Calculated properties

Crystal, Symmetry, System, Method, Remark, Specific surface energy [J m-2], measured
Ba₂Li₃MgSb₄, P4̄m2, (100) surface plane, r2SCAN, -, 0.7, -
As₂₃Cd₁₂Rh, P1, (101) surface plane, r2SCAN+rVV10, may be polar, 0.7, -
Ge₂NiTb, Cmcm, "(111) surface plane, spin-unpolarized", PBEsol, -, 1.3, -
GeNi₁₆P₅, P1̄, "(001) surface plane, spin-unpolarized", r2SCAN, -, 1.7, -
Na₂O, Fm3̄m, (111) surface plane, r2SCAN+rVV10, -, 0.5, -
Ca2Au3As, Fmmm, (101) surface, r2SCAN, -, 0.8, -
Be, P6₃/mmc, (101̄1) surface plane, r2SCAN+rVV10, -, 2.1, "Be (hcp, P63/mmc): mean surface energy = 1 J/m²"
CaO₄W, I4₁/a, (001) surface plane, r2SCAN, -, 0.6, -
Fe7Al12, P-1, (010) surface, r2SCAN, -, 1.7, -
Ca₂HfO₄, Pbam, (111) surface plane, r2SCAN, -, 1.2, -
BaTl₈, I4/mmm, (112) surface plane, r2SCAN+rVV10, -, 0.6, -
Ba₇LiO₃₂W₈, I4̄, (112) surface plane, r2SCAN, -, 0.5, -
As₂Hf, Pnma, (101) surface plane, r2SCAN, -, 1.1, -
B₃Cr₅, I4/mcm, "(213) surface plane, spin-unpolarized", r2SCAN, -, 3.4, -
Cu2BeSiTe4, I-4, (102) surface, r2SCAN, may be polar, 0.5, -
Co₂₄Pt₅, I4̄3m, (100) surface plane, r2SCAN, -, 2.3, -